First-principles data

compound; system; functional; remark; ⁷¹Ga QCC (C_Q) [MHz]; asymmetry parameter η of the electric field gradient tensor
a-InGaZnO₄ (cooling rate 270 K/ps); "Ga atom (neighbours O at 1.82, 1.86 and 1.91 Å; H at 1.57 Å; nearest metal Ga at 3.12 Å; 1.57 Å from the defect) at an O vacancy holding one H (charge +1; as H on metal; the missing O was bonded to 1 In, 1 Ga and 2 Zn; nearest metals Ga at 1.9 Å, Zn at 2.4 Å, Zn at 2.5 Å, In at 2.8 Å and Ga at 3.3 Å)"; LAK on r2SCAN geometries; "such values missed their lab check; a learned potential made the glass"; 22.6; 0.79